Simulation summary

According to r2SCAN ΔSCF on r2SCAN+rVV10 geometries, a surface Hf atom (bonded to 7 O; 1.8 Å below the adsorbate-free surface's top heavy atom) beside intact adsorbed HfCl4 on hydroxylated monoclinic HfO2(-111), with 2.3 terminal OH and 2.3 bridging OH per nm² (coverage 0.76 per nm²) (remark: its lab check passed, but had no case like this; partly dissociated, with a bond stretched by over 18%; at best metastable, as a reacted form is lower; a bond of the surface opens; less sure for a transition metal in a compound) has a ΔBE(Hf 4f7/2) vs. the substrate peak of -0.01 eV, a Hf 4f7/2 initial-state shift vs. the substrate line of -0.08 eV and a screening component of the substrate-referenced hafnium 4f7/2 binding-energy shift of 0.07 eV. According to LAK on r2SCAN geometries, an O atom (bonded to 1 In and 2 Ga at 1.83 to 2.13 Å) in amorphous In-Ga-Zn oxide (In:Ga:Zn = 1:3:6) (defect-free, quenched sample 2) (remark: such values missed their lab check; a learned potential made the glass) has a ¹⁷O quadrupolar coupling constant C_Q of 4.20 MHz.